crystal, space group, case, functional, remark, calculated energy band gap [eV]
orthorhombic silver cobalt chloride AgCoCl3, Cmc21, -, HSE06+D3, not the ground state, 3.37
monoclinic barium silver antimonide BaAg3Sb2, C2/m, "(100) face, 7.9 Å film", HISS, -, 0.00
monoclinic HfTiSSe3, C2/m, "nanosheet, 2 layers", HSE06+D3, -, 0.61
Sr2Ir2GaGe, P4mm, -, PBEsol, -, 0.00
RhAg3Zn4, P4/mmm, "(110) surface, 8.6 Å film", r²SCAN+D3(BJ)-ATM, -, 0.00
orthorhombic cesium rubidium calcium hydride CsRb3Ca2H8, Amm2, -, HSE06, -, 4.18
AuAg4 intermetallic, -, "thin (10-11)-oriented layer, about 10 Å thick ({733} on the underlying cubic axes), with Li for the outermost Ag", HSE06, -, 0.00
Zr2Ta3Ge4, P21/c, "(010) surface, 6.9 Å film", PBEsol, -, 0.00
PtZn8, I4/mmm, -, mBEEF, -, 0.00
Ti5Nb2, C2/c, "(001) surface, 8.0 Å film", HSE06, -, 0.00
L12 PtNi3, -, -, PBEsol+SOC, -, 0.00
monoclinic Ge3Se4, C2/m, "(010) face, 3.7 Å film", r²SCAN, -, 0.00
tetragonal Au7CuAl2 intermetallic, I4/mmm, -, HSE06, -, 0.00
cubic calcium manganese fluoride CaMnF6, Fm-3m, -, HSE06, -, 5.44
tetragonal Pb4Se3Te, P4/mmm, -, PBEsol, -, 0.00
monoclinic Sc3AsSe2, C2/m, "(010) face, 17.2 Å film", PBEsol, -, 0.00